Simulation summary

Compound	System	Functional	Density of states N(E) averaged over approximately EF ± 0.2 eV [states/eV per atom]
ScInAl	slab cut parallel to the (11-20) plane, thickness ≈ 14 Å, Mg substituted for the outermost Al	N12	0.646